DFT results

Mg2IrIn [P63/mmc] was studied in r²SCAN, where its electric field gradient V_zz at Mg equals -0.98 ×10²¹ V/m², its η of the EFG at Mg equals 0.00, its abs(C_Q) for Mg equals 4.72 MHz, its position of the highest-frequency peak in the magnesium NQR spectrum equals 1.42 MHz, its electric field gradient V_zz at In equals 31.3 ×10²¹ V/m² and its η of the EFG at In equals 0.00.